DFT results

- PdAu2Sn4 (No. 12), (010) face, 10.4 Å slab: vdW-DF3-opt2 density of states within about 0.2 eV of the Fermi level 0.454 states/eV per atom
- ScW (No. 129), (110) face, 9.1 Å slab: r²SCAN+SOC density of states within about 0.2 eV of the Fermi level 1.017 states/eV per atom
- Nb2In5 (No. 127), (100) face, 15.0 Å slab: LDA density of states within about 0.2 eV of the Fermi level 0.684 states/eV per atom
- PtSSe (No. 164): optB88-vdW density of states within about 0.2 eV of the Fermi level 0.089 states/eV per atom